First-principles data

According to r²SCAN, Mo6Cr2CN in Fm-3m has a theoretical energy band gap of 0.00 eV. According to r2SCAN+rVV10, orthorhombic RbKO in No. 62 has a net magnetization of 0.00 μ_B/atom.